compound	space group	method	bandgap pressure coefficient αP [meV/GPa]	calculated dE_g/d ln V [eV]	calculated direct-gap volume deformation potential aV [eV]	bulk modulus under hydrostatic loading [GPa]
Ba2Ta2TeO10	Pbca	DFT-r2SCAN	36.7	-3.04	-3.17	82.9
C3H3NOS2	P2_1/c	r²SCAN+rVV10	-162	2.10	2.10	12.9
La3Y2Ga3O12	Ia-3d	DFT-r2SCAN	23.8	-3.35	-3.35	141
Na4OBr2	I4/mmm	DFT-r2SCAN	88.8	-2.52	-2.52	28.4